Q: What does r2SCAN meta-GGA give for La1 N7 Sm2 Th4 in R-3m?
A: The density ρ is 10.13 g/cc, the E_compound − E_competing phases is 6 meV atom⁻¹ and the DOS at EF is 0.29 per eV per atom.

Task: estimate the r2SCAN meta-GGA result for SrAl2O(BO3)2 in P6322.
Answer: density ρ 2.73 g/cc and energy of cohesion 6.50 eV atom⁻¹

Q: What does r²SCAN+rVV10 give for Na3TaO4 (sodium orthotantalate) in C2/c?
A: The density ρ is 5.52 g/cc, the E_compound − E_competing phases is -103 meV atom⁻¹ and the energy of cohesion is 5.44 eV atom⁻¹.

Task: estimate the r²SCAN+rVV10 result for Cs3 In1 Sb2 in Pnma.
Answer: density ρ 4.76 g/cc, E_compound − E_competing phases -6 meV atom⁻¹ and energy of cohesion 2.37 eV atom⁻¹